non-crystalline Al2O3 with 7.2 surface OH groups per square nanometer, tricarbonyl(trimethylenemethane)ruthenium adsorbed on a full inhibitor layer of butylphosphonic acid (bound by BuPO3H2 + OH* → PC4H10O3* + H2O; 5.4 per nm²), less one molecule per cell,, 1.11 nm² supercell, gas pressure 10 Pa by transition-state theory on HSE06-D3(BJ)//r²SCAN+rVV10 (remark: not checked against measurements; one patch of a glass that a learned potential made; the reference layer relaxed to a lower form; the slab has a lower form; with estimated vibrations) → common logarithm of the fraction of sites occupied by the intact molecule at equilibrium at 250 °C, disregarding reactions -8.9